Simulation summary

Within DFT-PBEsol, orthorhombic Ca3MgO3S [Amm2, #38] (remark: doubtful: the cell and its end members may not have kept one structure) is found to have a ΔH_mix relative to Ca3MgO4 (Cmmm) and Ca3MgS4 (Cmmm) of 128.0 meV/atom.